- Ca2MnIrO6 (No. 14): r2SCAN+U Mn magnetic moment 3.35 Bohr magnetons, Ir magnetic moment -0.75 Bohr magnetons
- TlMnGaF6 (P312): r2SCAN+U Mn magnetic moment 4.28 Bohr magnetons
- V3Mn4Co (P4/mmm): DFT (r2SCAN) Co magnetic moment 1.71 Bohr magnetons
- MnCoSb (No. 225): DFT (r2SCAN) Co magnetic moment 0.88 Bohr magnetons